With SevenNet-l3i5 (machine-learned potential), we obtain for CeV₂ (space group No. 191) (on the lattice of LuV2) a Voigt–Reuss–Hill shear modulus of 18.70 GPa, a polycrystalline Young's modulus (Hill) of 50.04 GPa, a C11 of 89.77 GPa, a C12 of 68.76 GPa, a C13 of 13.15 GPa and a C33 of 101.0 GPa. With PET-OMat-S (machine-learned potential), we obtain for Mo₂IrNiSi₂ (space group No. 216) a Voigt–Reuss–Hill shear modulus of 41.74 GPa, a polycrystalline Young's modulus (Hill) of 116.8 GPa, a C11 of 238.6 GPa, a C12 of 170.0 GPa, a C44 of 47.60 GPa and a Poisson's ratio (Hill) of 0.399. Calculations on AuSn₂Bi (space group No. 123) with PET-OMat-S (machine-learned potential) yield a Voigt–Reuss–Hill shear modulus of 11.27 GPa, a polycrystalline Young's modulus (Hill) of 31.66 GPa, a relative energy E_rel (reference: P21/m structure) of 16.47 meV per atom, a Poisson's ratio (Hill) of 0.405, a speed of sound (longitudinal, polycrystalline) of 2.619 km s⁻¹ and a transverse sound velocity vt of the polycrystalline aggregate of 1.048 km s⁻¹. Calculations on Cs₂NaLaF₆ (space group No. 87) (on the lattice of Rb2NaLaF6) with DFT (PBEsol) yield a Voigt–Reuss–Hill shear modulus of 16.36 GPa, a polycrystalline Young's modulus (Hill) of 43.80 GPa, a C11 of 70.58 GPa, a C12 of 39.07 GPa and a C13 of 32.00 GPa. With DFT (PBEsol), we obtain for CsCdCoH₆ (space group No. 149) a Voigt–Reuss–Hill shear modulus of 12.42 GPa, a polycrystalline Young's modulus (Hill) of 33.31 GPa, a C11 of 72.28 GPa, a C12 of 35.74 GPa and a C13 of 14.25 GPa. With PET-OMat-S (machine-learned potential), we obtain for FeCo₆Sb (space group No. 123) a Voigt–Reuss–Hill shear modulus of 71.58 GPa, a polycrystalline Young's modulus (Hill) of 178.4 GPa, a C11 of 180.9 GPa, a C12 of 66.14 GPa, a C13 of 96.54 GPa and a C33 of 175.1 GPa. With rigid-ion Morse (force field), we obtain for ilmenite magnesium metastannate a Voigt–Reuss–Hill shear modulus of 68.83 GPa, a polycrystalline Young's modulus (Hill) of 179.1 GPa, a C11 of 286.3 GPa, a C12 of 115.6 GPa, a C13 of 84.18 GPa and a C33 of 225.6 GPa. Calculations on MnCo₅Al₆ (space group No. 65) with PET-OMat-S (machine-learned potential) yield a Voigt–Reuss–Hill shear modulus of 96.90 GPa, a polycrystalline Young's modulus (Hill) of 244.0 GPa, a Poisson's ratio (Hill) of 0.259, a speed of sound (longitudinal, polycrystalline) of 7.032 km s⁻¹, a transverse sound velocity vt of the polycrystalline aggregate of 4.010 km s⁻¹ and a ΘD (elastic) of 583.7 K. Calculations on K2AgAuSe2 (space group P-6m2) with MACE-MPA-0 (machine-learned potential) yield a Voigt–Reuss–Hill shear modulus of 13.59 GPa, a polycrystalline Young's modulus (Hill) of 35.24 GPa, a C11 of 73.98 GPa, a C12 of 43.47 GPa, a C13 of 9.10 GPa and a C33 of 30.54 GPa. With MACE-MPA-0 (machine-learned potential), we obtain for NiInGaTe₄ (space group No. 82) a Voigt–Reuss–Hill shear modulus of 12.99 GPa, a polycrystalline Young's modulus (Hill) of 34.04 GPa, a C11 of 41.60 GPa, a C12 of 28.12 GPa, a C13 of 22.81 GPa and a C33 of 39.68 GPa. Calculations on Cu₂CdGeS₃Se (space group No. 8) with r2SCAN meta-GGA yield a Voigt–Reuss–Hill shear modulus of 28.41 GPa, a polycrystalline Young's modulus (Hill) of 75.53 GPa, a Poisson's ratio (Hill) of 0.329, a speed of sound (longitudinal, polycrystalline) of 4.761 km s⁻¹ and a transverse sound velocity vt of the polycrystalline aggregate of 2.403 km s⁻¹. Calculations on ordered MgSe₀.₇₅S₀.₂₅ (space group No. 215) with GAM yield a Voigt–Reuss–Hill shear modulus of 19.59 GPa, a polycrystalline Young's modulus (Hill) of 51.26 GPa, a C11 of 59.91 GPa, a C12 of 36.78 GPa and a C44 of 27.89 GPa. Calculations on ordered Mg₀.₄Hg₀.₂Zn₀.₄Te (space group No. 119) with DFT (PBEsol) yield a Voigt–Reuss–Hill shear modulus of 15.79 GPa, a polycrystalline Young's modulus (Hill) of 42.15 GPa, a C11 of 68.51 GPa, a C12 of 22.76 GPa and a C13 of 35.83 GPa. Calculations on Li₃NbO₈ (space group No. 121) with MACE-MPA-0 (machine-learned potential) yield a Voigt–Reuss–Hill shear modulus of 26.66 GPa, a polycrystalline Young's modulus (Hill) of 69.34 GPa, a C11 of 124.9 GPa, a C12 of 47.05 GPa, a C13 of 33.88 GPa and a C33 of 69.29 GPa. With PET-OMAD-S (machine-learned potential), we obtain for CsCuAs (space group No. 12) a Voigt–Reuss–Hill shear modulus of 9.16 GPa, a polycrystalline Young's modulus (Hill) of 24.34 GPa, a Poisson's ratio (Hill) of 0.328, a speed of sound (longitudinal, polycrystalline) of 2.666 km s⁻¹, a transverse sound velocity vt of the polycrystalline aggregate of 1.348 km s⁻¹ and a ΘD (elastic) of 145.1 K. With PET-OMat-S (machine-learned potential), we obtain for CsRbCa2P2 (space group P4mm) a Voigt–Reuss–Hill shear modulus of 10.74 GPa, a polycrystalline Young's modulus (Hill) of 27.72 GPa, a C11 of 45.48 GPa, a C12 of 8.65 GPa, a C13 of 14.35 GPa and a C33 of 33.29 GPa.